Computed values

r²SCAN-D4//ωB97X-D3(BJ) run on gaseous FeF2, name: iron difluoride (remark: not checked against measurements) finished: ionization energy without geometry relaxation = 10.56 eV, adiabatic ionisation potential (AIP) = 10.38 eV, vertical electron affinity = 1.53 eV, adiabatic electron affinity = 1.53 eV, E(neutral) − E(anion) at the anion's equilibrium geometry = 1.66 eV
B2GP-PLYP-D3(BJ)//ωB97X-D3(BJ) run on gaseous W(CF3)F5, name: pentafluoro(trifluoromethyl)tungsten (remark: not checked against measurements) finished: ionization energy without geometry relaxation = 12.17 eV, adiabatic ionization energy (rearranged cation) = 9.34 eV, vertical electron affinity = 2.70 eV, adiabatic electron affinity = 3.68 eV, E(neutral) − E(anion) at the anion's equilibrium geometry = 4.23 eV